crystal & symmetry & system & theory & result \\
\hline
Rb2NaSbF6 & #225 & - & r²SCAN & volume 17.5 Å³/atom \\
CsMnCl4 & #148 & transition: Curie & r2SCAN+U fit to orders, Monte Carlo & Curie temperature from exchange parameters fitted to energies of magnetic configurations 188 K \\